{"formula": "amorphous InGaZnO4", "case": "O atom (bonded to 2 In, 1 Ga and 1 Zn; 2.78 Å from the defect) at interstitial H (charge +1; as a hydroxyl; nearest metals Ga at 2.6 Å, In at 2.6 Å, Zn at 2.6 Å, Zn at 2.9 Å and Ga at 3.2 Å)", "xc": "DFT-r2SCAN", "remark": "such values missed their lab check; a learned potential made the glass; includes a lasting rearrangement of the glass", "¹⁷O QCC (C_Q) [MHz]": -0.71, "asymmetry parameter η of the electric field gradient tensor": 0.22}